First-principles data

- (101)-oriented Tl2ThTe3 surface in Pnma: r2SCAN+rVV10 surface energy 0.3 J/m²